Task: estimate the PBE+D3(BJ) result for Mo2NbS8W (Pmm2, No. 25) (under uniaxial strain of -1% in the [100] direction).
Answer: longest Nb–X distance (X = first-shell neighbor) 2.453 Å and avg. transverse strain εT 0.165 %

Q: What does HSE03 give for CaO6Ru2Sr (P4/mmm, No. 123) (at 12 GPa)?
A: The computed bandgap energy is 0.0 eV.

Task: estimate the DFT-PBEsol result for BaCo2LaO6 (P4/mmm, No. 123) ((001) biaxial strain, ε = +2%) (remark: doubtful).
Answer: maximum site-projected spin moment 1.712 Bohr magnetons

Q: What does PET-OMAD-S (machine-learned potential) give for sodium monoxide (Pn-3m, No. 224) (remark: without LO-TO splitting)?
A: The maximum zone-center phonon frequency (no LO-TO splitting) is 438 cm-1.

Q: What does DFT-PBEsol give for Ge2N4Si (I-42d, No. 122) ((001) biaxial strain, ε = -1%)?
A: The min. optical phonon freq. at Γ (imag. as negative) is 166.4 cm-1, the average ε∞ is 5.324, the zero-frequency electronic refractive index (directional average) is 2.308 and the optical birefringence (extraordinary minus ordinary) is 0.012.

Q: What does PET-OMat-S (machine-learned potential) give for LaYPt4Ga4 (P4mm) (at 12 GPa)?
A: The cell volume per atom is 18 Å^3/atom.

Q: What does GW (G0W0 from PBE) give for AlAsGaSb (P3m1, No. 156)?
A: The computed bandgap energy is 0.8 eV.

Q: What does DFT (LDA) give for GaAl3As4 (Cm) (+4.5% shear strain between [001] and [010])?
A: The electron effective mass m* is 0.13 m_e.

Task: estimate the DFT-PBEsol result for Pb2HfTiO6 (Fm-3m) (+2.25% biaxial strain in the (001) plane, other dimensions held).
Answer: mean NN distance 2.166 Å, minimum first-shell coordination distance d_min of Pb 2.869 Å and longest Pb–X distance (X = first-shell neighbor) 2.901 Å

Task: estimate the DFT-PBE result for F6MnNa2 (Fm-3m, No. 225).
Answer: maximum site-projected spin moment 2.835 Bohr magnetons

Task: estimate the DFT (r2SCAN) result for MoW (Cmme, No. 67).
Answer: DOS within ~0.2 eV of EF 0.490 states/eV per atom

Task: estimate the DFT-PBE result for zinc telluride (P63mc, No. 186) (under uniaxial strain of +1.5% in the [11-20] direction, other dimensions fixed).
Answer: electron effective mass m* 0.09 m_e
When unstrained ZnTe (F-43m) is measured, the electron mass is 0.12 m_e (weighted average over directions).